DFT results

ordered GeSe0.875S0.125 [P-1, no. 2], start: r²SCAN by GW (G0W0 from r2SCAN) => theoretical VBM–CBM gap 1.6 eV
Sc3Se2S2 [C2/m, no. 12] by r2SCAN+rVV10 => mass density 4.03 g/cm^3, energy relative to competing phases 2 meV per atom, atomization energy per atom 5.56 eV atom⁻¹, density of states at the Fermi level 0.28 per eV per atom
CuAu-I ordered In0.5Ga0.5As [P-4m2, no. 115], (112) face by r2SCAN => r2SCAN molecular adsorption energy of CH4 -0.10 eV
Ni3CoSi4 [P21/m, no. 11] by r2SCAN => atomic volume 12 A^3/atom